Computed values

[TASK on r²SCAN+rVV10 geometries] t-ZrO2(100) (space group P42/nmc) between N-terminated TiN(111) electrodes in short circuit, 8 cation planes, same lattice as the polar phase, pseudocubic indices, fourfold axis parallel to the film plane along the polar phase's long axis, rock-salt TiN electrodes strained onto the film, abrupt monodomain (remark: not checked against measurements; an electrode reconstructed): magnitude of E⊥ in the film = 0.0 MV/cm